Crystal	Symmetry	Case	Functional	Remark	Result	experimental value
monoclinic HfMo<sub>2</sub>O<sub>8</sub>	#15	-1% equibiaxial strain in (001)	r2SCAN	-	lowest zone-center optical phonon frequency (negative if imaginary) 66.48 cm⁻¹	-
SrFeIrP<sub>2</sub>	#119	-	HSE06	-	lowest zone-center optical phonon frequency (negative if imaginary) 97.88 cm⁻¹	-
RbF2	I4/mmm	+3% uniaxial strain along [100]	PBEsol	-	lowest zone-center optical phonon frequency (negative if imaginary) 83.82 cm⁻¹	-
Ni<sub>3</sub>Sb	#221	-	rVV10	-	lowest zone-center optical phonon frequency (negative if imaginary) 136.2 cm⁻¹	-
VHfTaC<sub>3</sub>	#44	-	PET-OMAD-S (machine-learned potential)	-	lowest zone-center optical phonon frequency (negative if imaginary) 138.6 cm⁻¹	-
ordered ZnS<sub>0.75</sub>Se<sub>0.25</sub>	#115	under 16 GPa	r2SCAN	-	lowest zone-center optical phonon frequency (negative if imaginary) 50.35 cm⁻¹; mean electronic dielectric constant ε<sub>∞</sub> 5.744; zero-frequency electronic refractive index (directional average) 2.397; birefringence n<sub>∥</sub> − n<sub>⊥</sub> relative to the optic axis -0.003	-
V<sub>3</sub>SnN	#221	-	vdW-DF3-opt2	-	lowest zone-center optical phonon frequency (negative if imaginary) 171.0 cm⁻¹	-
Pb4CdTe5	I4/m	-	PBEsol	-	lowest zone-center optical phonon frequency (negative if imaginary) -34.69 cm⁻¹	-
Ga2AlInTeSe3	Cm, no. 8	(100) in-plane biaxial strain of +1.6%	HSE06+D3(BJ)	-	lowest zone-center optical phonon frequency (negative if imaginary) 48.74 cm⁻¹	-
Cd4SSeTe2	Pmm2	-	r²SCAN+rVV10	-	lowest zone-center optical phonon frequency (negative if imaginary) 33.52 cm⁻¹	-
Cu<sub>2</sub>IrZn	#123	-	SevenNet-0 (machine-learned potential)	-	lowest zone-center optical phonon frequency (negative if imaginary) 108.4 cm⁻¹	-
ordered Mo<sub>0.5</sub>W<sub>0.5</sub>Se<sub>2</sub>	#187	-	rVV10	-	lowest zone-center optical phonon frequency (negative if imaginary) 22.44 cm⁻¹	-
Cd<sub>3</sub>Zn<sub>4</sub>Se<sub>7</sub>	#160	-	HSE06	-	lowest zone-center optical phonon frequency (negative if imaginary) 22.63 cm⁻¹	-
CaOCl	C2/m	-	rVV10	-	lowest zone-center optical phonon frequency (negative if imaginary) 95.80 cm⁻¹	-
TiNi<sub>2</sub>	#227	-	r2SCAN	-	lowest zone-center optical phonon frequency (negative if imaginary) -31.26 cm⁻¹	-
Ca<sub>2</sub>SeH<sub>2</sub>	#164	-	optB88-vdW	-	lowest zone-center optical phonon frequency (negative if imaginary) 146.5 cm⁻¹	-
3R-WS<sub>2</sub>	-	shear strain of +1.2% between the [11-20] and [1-100] directions	HSE06+D3	-	lowest zone-center optical phonon frequency (negative if imaginary) 308.7 cm⁻¹	-
KBeP	#187	-	HSEsol	-	lowest zone-center optical phonon frequency (negative if imaginary) 131.7 cm⁻¹	-
Zn3Al	C2/m	+2% biaxial strain in the (010) plane, other dimensions held	r2SCAN	-	lowest zone-center optical phonon frequency (negative if imaginary) 74.69 cm⁻¹	-
ordered Sn<sub>0.5</sub>Si<sub>0.125</sub>Ge<sub>0.375</sub>	#8	uniaxial strain ∥ [001]: -0.5%	GFN1-xTB (tight binding)	-	lowest zone-center optical phonon frequency (negative if imaginary) 20.44 cm⁻¹	-
Ag<sub>2</sub>GaAlO<sub>4</sub>	#187	-	PBEsol	-	lowest zone-center optical phonon frequency (negative if imaginary) 22.19 cm⁻¹; mean electronic dielectric constant ε<sub>∞</sub> 6.180; lattice thermal conductivity at 300 K, averaged over x, y and z 24.68 W m⁻¹ K⁻¹; phonon thermal conductivity perpendicular to the c-axis at 300 K 26.68 W m⁻¹ K⁻¹; isotopically pure lattice thermal conductivity κ<sub>pure</sub> at 300 K, averaged over x, y and z 25.01 W m⁻¹ K⁻¹; zero-frequency electronic refractive index (directional average) 2.486	-
MgSe	#160	uniaxial strain ∥ [1-100]: +2%	PBEsol	-	lowest zone-center optical phonon frequency (negative if imaginary) 47.01 cm⁻¹; mean electronic dielectric constant ε<sub>∞</sub> 4.765; zero-frequency electronic refractive index (directional average) 2.183	unstrained MgSe (phase not stated): refractive index 2.42 (at 589 nm); unstrained MgSe (rock salt, Fm-3m): electronic permittivity 5.9
TlNbO<sub>3</sub>	#99	-	PBEsol	doubtful: it relaxed to a cell whose proportions differ from the given one's by over 8%	lowest zone-center optical phonon frequency (negative if imaginary) 72.45 cm⁻¹	-
Sb<sub>4</sub>Se<sub>3</sub>	#166	uniaxial strain ∥ [1-100]: +1%	rev-vdW-DF2	-	lowest zone-center optical phonon frequency (negative if imaginary) 31.67 cm⁻¹	-
L12 Ni<sub>3</sub>Ge	#221	uniaxial strain ∥ [111]: +1.6%	LDA	-	lowest zone-center optical phonon frequency (negative if imaginary) 162.9 cm⁻¹	-
Ag<sub>5</sub>Sn	#189	-	PBEsol	-	lowest zone-center optical phonon frequency (negative if imaginary) 67.48 cm⁻¹	-
In<sub>2</sub>Al<sub>2</sub>P<sub>3</sub>As	#160	+3% equibiaxial strain in (0001)	PET-OMAD-S (machine-learned potential)	-	lowest zone-center optical phonon frequency (negative if imaginary) 41.32 cm⁻¹	-
Lu<sub>2</sub>PdAg	#123	uniaxial strain ∥ [110]: +1.5%	r2SCAN	-	lowest zone-center optical phonon frequency (negative if imaginary) 63.77 cm⁻¹	-
NbCo<sub>2</sub>Zn	#225	-	PET-OMat-S (machine-learned potential)	-	lowest zone-center optical phonon frequency (negative if imaginary) 198.4 cm⁻¹	-
ZrNiCuSi2	I-4m2	-	SevenNet-0 (machine-learned potential)	-	lowest zone-center optical phonon frequency (negative if imaginary) 117.1 cm⁻¹	-
RbAlPH	#186	+3% equibiaxial strain in (0001)	HSE06	-	lowest zone-center optical phonon frequency (negative if imaginary) 60.37 cm⁻¹	-
SiO2	C2	-1.6% biaxial strain in the (010) plane	HSE06	-	lowest zone-center optical phonon frequency (negative if imaginary) 37.51 cm⁻¹	-